Simulation summary

At the DFT-PBEsol level, CdSiP2 [I-42d] (remark: without LO-TO splitting) shows an ω_max(Γ) of 476 cm-1.
At the PET-OMat-S (machine-learned potential) level, barium platinum oxide (BaPt₄O₈) [#166] (remark: without LO-TO splitting) shows an ω_max(Γ) of 518 cm-1.
According to PET-OMAD-S (machine-learned potential), calcium hafnium antimonide (CaHfSb) [#129] (remark: without LO-TO splitting) has an ω_max(Γ) of 196 cm-1.
At the SevenNet-l3i5 (machine-learned potential) level, TaIr2Cu [P4/mmm] (remark: without LO-TO splitting) shows an ω_max(Γ) of 173 cm-1.
At the DFT-HSE06 level, silver copper antimonide (AgCuSb) [#216] (-4.5% biaxial strain in the (001) plane) (remark: without LO-TO splitting) shows an ω_max(Γ) of 186 cm-1.
At the DFT-r2SCAN level, Cd₆S₃SeTe₂ [#156] (remark: without LO-TO splitting) shows an ω_max(Γ) of 287 cm-1.
According to DFT-r2SCAN, tin lead silicide (Sn₃PbSi₂) [#44] (on the lattice of Sn3GeSi2) (remark: without LO-TO splitting) has an ω_max(Γ) of 364 cm-1.
According to DFT-r2SCAN, Sr2PtPd3 [R-3m] (+1.6% biaxial strain in the (10-10) plane) (remark: without LO-TO splitting) has an ω_max(Γ) of 206 cm-1.
At the DFT-PBEsol level, barium cadmium lanthanum oxide (BaCdLa₂O₅) [#71] (on the lattice of BaMgLa2O5) (remark: without LO-TO splitting) shows an ω_max(Γ) of 942 cm-1.
At the PET-OMAD-S (machine-learned potential) level, yttrium tantalum nitride (Y₃TaN₄) [#65] (remark: without LO-TO splitting) shows an ω_max(Γ) of 599 cm-1.
At the DFT-r2SCAN level, IrSbS [#29] (remark: without LO-TO splitting) shows an ω_max(Γ) of 365 cm-1.
According to DFT-HSE06, RuCoNiAl3 [P4mm] (+1% biaxial strain in the (110) plane) (remark: without LO-TO splitting) has an ω_max(Γ) of 403 cm-1.
According to PET-MAD-S 1.6 (machine-learned potential), ZnPbAsSb [#9] (remark: without LO-TO splitting) has an ω_max(Γ) of 240 cm-1.
According to DFT-r2SCAN, rubidium silver telluride (Rb₃AgTe) [#176] (on the lattice of Cs3AgTe) (remark: without LO-TO splitting) has an ω_max(Γ) of 136 cm-1.
According to HSE12s, Ni2PdIn [P4/mmm] (on the lattice of Ni2AuIn) (remark: doubtful; without LO-TO splitting) has an ω_max(Γ) of 227 cm-1.
According to MACE-MPA-0 (machine-learned potential), titanium tantalum silicide (Ti₂TaSi₃) [#47] (remark: without LO-TO splitting) has an ω_max(Γ) of 320 cm-1.